Computed values

We ran DFT (PBEsol) on 2H-SiC (P6₃mc, No. 186) (started as wurtzite) and found that its total energy with respect to the R3m structure is 3.02 meV atom⁻¹.
We ran DFT (PBEsol) on KNbO₃ (potassium niobium oxide) (Pm-3m, No. 221) (remark: doubtful: it includes the strain energy of another functional's geometry) and found that its total energy with respect to the R3m structure is 3.12 meV atom⁻¹.
When SrTiO₃ (strontium titanium oxide) (Amm2, No. 38) is calculated with rigid-ion Morse (force field), the total energy with respect to the R3m structure is 0.00 meV atom⁻¹.
We ran DFT (LDA) on sphalerite (ZnS) and found that its total energy with respect to the R3m structure is -1.08 meV atom⁻¹.
When GeSb₂S₄ (I-4m2, No. 119) is calculated with PET-MAD-S 1.6 (machine-learned potential) (remark: doubtful: it includes the strain energy of another functional's geometry), the total energy with respect to the R3m structure is 55.27 meV atom⁻¹.
When MgZnO2 (P3m1) is calculated with DFT (r2SCAN) (remark: doubtful: it includes the strain energy of another functional's geometry), the total energy with respect to the R3m structure is -22.30 meV atom⁻¹.
When GeTe (F-43m) is calculated with DFT (LDA) (remark: doubtful: it includes the strain energy of another functional's geometry), the total energy with respect to the R3m structure is 345.2 meV atom⁻¹.
We ran PBEsol+D3(BJ) on CdZnS₂ (cadmium zinc sulfide) (P3m1, No. 156) and found that its total energy with respect to the R3m structure is 3.01 meV atom⁻¹.
When SiSn (P6₃mc, No. 186) (started as P63mc (form 2)) is calculated with DFT (PBEsol), the total energy with respect to the R3m structure is 2.14 meV atom⁻¹.